Calculated properties

* diamond cubic Si (Fd-3m), Ge on Si's site next to a vacancy of Si, net spin 0 μB at charge 0 and 1 μB at charge -1, in a metastable form at charge -1: HSE06 (remark: the spin is unsure) transition level above valence band (0/-1) 0.75 eV, transition level below conduction band (0/-1) 0.39 eV
* sinoite (disilicon dinitride oxide), Si vacancy (V$_{\mathrm{Si}}$), M$_{tot}$ = 0 μ_B at q = 0, M$_{tot}$ = 1 μ_B at q = -1, metastable state at q = -1: HSE06 + one-dimensional multiphonon theory (remark: one charge is never the lowest (negative U); such values missed their lab check badly, and real capture can be far faster) direct multiphonon capture cross-section at 300 K (electron capture at charge 0) 1.6e-22 cm², direct multiphonon capture cross-section at 150 K (electron capture at charge 0) 1e-22 cm², direct multiphonon capture cross-section at 450 K (electron capture at charge 0) 4.9e-22 cm², direct multiphonon capture coefficient at 300 K (electron capture at charge 0) 2.7e-15 cm³/s, activation energy of the capture cross-section near 300 K (electron capture at charge 0) 0.05 eV
* HfSiO4 (I41/amd), vacancy of Si, charge -2, spin 1, about C2 symmetry: PBEsol on HSE06 geometries (remark: this charge is never the stable one) net spin on all the Hf atoms -0.01 electrons, net spin on all the O atoms 1.98 electrons, net spin on all the Si atoms 0.02 electrons
* hydroxylated monoclinic ZrO2(-111), with 4.5 bridging OH per nm², reaction O-H* + Hf(NMe2)4 → O-Hf(NMe2)3* + HNMe2 (Hf(NMe2)4 = tetrakis(dimethylamido)hafnium) at a full inhibitor layer of aniline (bound by aniline + OH* → C6H6N* + H2O; 2.3 per nm²), 1.33 nm² cell: optB88-vdW//r2SCAN+rVV10 (remark: not checked against measurements) reaction energy (from the separated reactants to the adsorbed products) -1.65 eV, reaction energy (from the separated reactants to the separated products) -1.24 eV
* In-Ga-Zn oxide (amorphous, 5:1:3 metal atomic ratio), In atom (with a share of the trapped electrons; neighbours O at 2.15, 2.17, 2.19 and 2.36 Å; nearest metal In at 3.11 Å; 3.06 Å from the defect) at interstitial H (charge -1; as a hydroxyl; nearest metals Zn at 2.4 Å, In at 2.6 Å, In at 2.7 Å, In at 2.7 Å and In at 2.8 Å): r2SCAN (remark: such values missed their lab check, which had only other elements; a learned potential made the glass; it may ionize in a larger cell; metals trap two of the electrons, and in HSE06 such forms are almost never as stable as charge +1; the sign means little, as η is near 1) quadrupole coupling C_Q of ¹¹⁵In 145 MHz, field-gradient asymmetry η 0.92
* wet chemical oxidation of the Ge-Si bond in SiGe (cluster model GeH(GeH$_{3}$)(SiH$_{3}$)-SiH$_{3}$) by aqueous H$_{2}$O$_{2}$, multistep oxidation in 1 M etchant with 3 extra explicit solvent waters: ωB97M-V/SMD//B3LYP-D4 (remark: this method missed its lab check; ωB97M-V's barriers for Ge and SiGe are far above those from measured etch rates) Gibbs energy barrier at 25 °C (largest rise from the reactants or any minimum reached first) 129.3 kJ/mol, log10 of the Eyring rate per bond in s⁻¹ (25 °C, 1 mol/L of etchant) -9.9, log10 of the second-order Eyring rate constant per bond in L mol⁻¹ s⁻¹ (25 °C, dilute limit) -9.9
* β-trisilicon tetranitride, substitutional Ti impurity at the Si site (Ti$_{\mathrm{Si}}$), defect charge q = 0, orientation-averaged: HSE06 (partly with r2SCAN force constants) + T-matrix and Boltzmann transport (remark: the same calculation in r2SCAN missed its lab check; this method makes the pure crystal's conductivity far too high; a defect's relative effect may be much too large) threshold defect concentration (lowering the lattice thermal conductivity at 300 K by 10%) 7.8e+18 cm⁻³, threshold defect concentration (lowering the lattice thermal conductivity at 300 K by 50%) 1.2e+20 cm⁻³
* bixbyite diindium trioxide, H at an interstitial site (H$_{\mathrm{i}}$), at the energy minimum of the migration path: HSE06 (remark: not checked against measurements) lowest principal value of the elastic dipole (positive if it expands the crystal) (charge +1, Fermi level at the valence band top) 2.8 eV, middle principal value of the elastic dipole (positive if it expands the crystal) (charge +1, Fermi level at the valence band top) 3.4 eV, highest principal value of the elastic dipole (positive if it expands the crystal) (charge +1, Fermi level at the valence band top) 5.3 eV